First-principles data

1. TaV (Cmmm): PBE lattice parameter along the a axis 3.216 Å, b 4.572 Å, lattice constant c 4.384 Å, volumetric mass density 11.95 g/cm^3, ⟨d_NN⟩ 2.719 Å, shortest interatomic distance d_min 2.719 Å
2. Ti₃Zn₃N (Fd3̄m, No. 227), C atom occupying a N lattice site, 1-in-4 replacement: PBEsol lattice parameter along the a axis 11.36 Å, ⟨d⟩ from the doped site to its 6 NNs 2.123 Å, volume change per atom 0.610 %
3. ordered GaP₀.₅Sb₀.₅ (P3m1, No. 156), S atom occupying a Sb lattice site, 1-in-9 replacement: PBE lattice parameter along the a axis 4.116 Å, lattice constant c 6.797 Å, ⟨d⟩ from the doped site to its 4 NNs 2.516 Å, volume change per atom -1.278 %
4. ordered GeS₀.₅Te₀.₅ (Cm, No. 8): PBE lattice parameter along the a axis 7.532 Å, b 4.034 Å, lattice constant c 6.893 Å, volumetric mass density 5.103 g/cm^3, ⟨d_NN⟩ 2.598 Å, angle β between the conventional lattice vectors a and c 108.6 degrees
5. ordered HgS₀.₅Te₀.₅ (P4̄m2, No. 115), with -0.5% equibiaxial strain applied parallel to (001): PBE lattice parameter along the a axis 4.461 Å, lattice constant c 6.347 Å
6. FeCo3 (P-6m2), Ga substituting for Fe, 1 in 9: PBEsol lattice parameter along the a axis 2.463 Å, lattice constant c 8.049 Å, ⟨d⟩ from the doped site to its 12 NNs 2.493 Å, volume change per atom 0.579 %
7. TaS2, sheet: PBEsol lattice parameter along the a axis 3.297 Å, ⟨d_NN⟩ 2.460 Å, vertical height h between the lowest and highest atoms 3.116 Å, average bond length from Ta to its 6 closest atoms 2.460 Å
8. ordered MoS₀.₂₅Te₁.₇₅ (P3m1, No. 156): rev-vdW-DF2 lattice parameter along the a axis 3.489 Å, lattice constant c 27.64 Å